Simulation summary

harmonic transition-state theory on RPBE//rev-vdW-DF2 predicts that the reaction ZrCp2Cl* + AlH3Cl* → ZrHCp2Cl* + AlH2Cl* on Al-terminated D023-ZrAl3(110) (remark: the path may rise further; the barrier may be far too high, as the path may not begin at the reactant's lowest pose; only an estimate, as no saddle converged; further bonds break past the saddle) has a log10 of the forward rate constant in s⁻¹ at 200 °C, per site at unit coverages of 2.3, a log10 of the forward rate constant in s⁻¹ at 300 °C, per site at unit coverages of 4.2, a log10 of the forward rate constant in s⁻¹ at 400 °C, per site at unit coverages of 5.6 and a log10(k_rev/s⁻¹) at 300 °C, per site at unit coverages of -1.0.
harmonic transition-state theory on rev-vdW-DF2 gives HCOOH* → HCOO* + H* on Cp-precovered Ir(111) (1.9 Cp/nm²) (surface cell area 1.61 nm²) (remark: this method missed its lab check on clean surfaces' barriers; the layer has a lower arrangement that the search missed) a lg(k_fwd/s⁻¹) at 200 °C of 12.3, a lg(k_fwd/s⁻¹) at 300 °C of 12.4, a lg(k_fwd/s⁻¹) at 400 °C of 12.4 and a log10(k_rev/s⁻¹) at 300 °C, per site at unit coverages of 6.2.